Calculated properties

Compound; Symmetry; System; Method; Remark; Result; measured
SnGe3Pb6; I-4m2; -3% biaxial strain in the (001) plane; BLYP; -; D(E) averaged from about 0.2 eV below to about 0.2 eV above E_F 0.172 states/eV per atom; -
ordered SnNBr₀.₅I₀.₅; Pmm2, orthorhombic; -; rev-vdW-DF2; -; m_e* 0.15 m₀; -
HfSn₃SSe₇; Cm, monoclinic; +0.5% [010] uniaxial strain; HISS; -; calculated band-gap energy 0.79 eV; -
Cd₅TiSc₄; P4/mmm, tetragonal; biaxially strained by +1% in the (110) plane, cell otherwise fixed; r²SCAN; -; "D(E) averaged from about 0.2 eV below to about 0.2 eV above E_F 0.787 states/eV per atom; spin polarisation in the vicinity of the Fermi level 2.40 %; largest atomic spin magnetic moment 1.167 μ_B"; -
zinc-blende CdS; -; applied [110]–[001] shear of +1.5%; LDA (VWN); -; calculated band-gap energy 0.78 eV; unstrained CdS (sphalerite, F-43m): band gap = 2.42 eV (298 K)
Mn₂C; P6₃/mmc, hexagonal; -; r²SCAN; -; "elastic stiffness constant C33 795.1 GPa; elastic stiffness constant C44 221.4 GPa; ν_H 0.221; isotropic aggregate V_P 9.148 km s⁻¹; polycrystalline transverse sound velocity 5.475 km s⁻¹; Debye characteristic temperature from elastic data 877.5 K"; -
ordered Mg₀.₂Cd₀.₄Zn₀.₄O; P1, triclinic; P1 atomic arrangement; r2SCAN-L; doubtful: it includes the strain energy of another functional's geometry; enthalpy of formation -1.64 eV atom⁻¹; -
Ni₃Co; P4/nmm, tetragonal; -; GGA-PBEsol; -; "lattice parameter a 2.447 Å; c lattice constant 13.87 Å; calculated density 9.395 g/cm3; average nearest-neighbor distance 2.445 Å"; -
Na₂PbGeO₄; I222, orthorhombic; -; MACE-MPA-0 (machine-learned potential); without LO-TO splitting; highest-frequency Γ mode without LO–TO splitting 659 cm-1; -
CsCl-type RhMn; -; -; RPA@PBEsol; doubtful: it includes the strain energy of another functional's geometry; enthalpy of formation -0.33 eV atom⁻¹; -
ordered HgSe₀.₇₅Te₀.₂₅; R3m, rhombohedral; ε_biax = -1% in the (0001) plane; OFR2; -; "strain energy per atom 1.600 meV/atom; avg. in-plane stress (+ = tension) -0.778 GPa"; -
Au4Sc4TeSe7; Pm; -; HSE; -; calculated band-gap energy 1.37 eV; -
GaPd₂Ti₂Sb; Ama2, orthorhombic; under an applied pressure of 5 GPa; GGA-PBEsol; -; direction-averaged hole mass m_h (harmonic mean) 1.020 m₀; -
ordered Hf₀.₅Zr₀.₅VSeTe₃; Pm, monoclinic; -; rev-vdW-DF2; -; "calculated density 6.865 g/cm3; average nearest-neighbor distance 2.667 Å; lattice parameter a 6.503 Å; lattice parameter b 3.728 Å; c lattice constant 12.92 Å; β (conventional cell) 90.41 degrees"; -
TaTiO₄; Cmc2₁, orthorhombic; -; MACE-MPA-0 (machine-learned potential); -; wavenumber of the lowest-lying optical phonon at the Brillouin zone centre (negative if imaginary) 35.69 cm-1; -
AgNi₄La; F4̄3m, cubic; -; GGA-PBEsol; -; cell volume per atom 14.4 Å³/atom; -
Sn₂InCo₃; P4mm, tetragonal; -; r2SCAN+rVV10; -; "D(E) averaged from about 0.2 eV below to about 0.2 eV above E_F 0.731 states/eV per atom; spin polarisation in the vicinity of the Fermi level -53.90 %; largest atomic spin magnetic moment 1.837 μ_B"; -
Pt₇Ta₆; R3̄m, rhombohedral; -; PET-OMat-S (machine-learned potential); -; bulk elastic modulus 235 GPa; -
ordered Na₀.₅K₂.₅P; P3m1, trigonal; -; r2SCAN-L; -; m_e* 0.15 m₀; -
AlBa₂GeP; P2₁/m, monoclinic; -; GGA-PBEsol; -; "polycrystalline shear modulus in the Voigt-Reuss-Hill approximation 12.51 GPa; Hill-averaged Young's modulus 32.49 GPa; ν_H 0.298; isotropic aggregate V_P 3.193 km s⁻¹; polycrystalline transverse sound velocity 1.712 km s⁻¹; Debye characteristic temperature from elastic data 180.2 K"; -
NiAu5In4; C2/m; -; PET-OMat-S (machine-learned potential); -; enthalpy of formation -0.18 eV atom⁻¹; -
CsGeO₆Cl; P312, trigonal; +0.8% [112̄0] uniaxial strain; GGA-PBEsol; -; "strain energy per atom 0.337 meV/atom; axial stress under uniaxial loading (tensile positive) 1.124 GPa"; -
Ni₄Pd₅; Immm, orthorhombic; -; SevenNet-0 (machine-learned potential); -; bulk elastic modulus 189 GPa; -
PbTaNO2; Imma; -; GGA-PBEsol; -; enthalpy of formation -1.67 eV atom⁻¹; -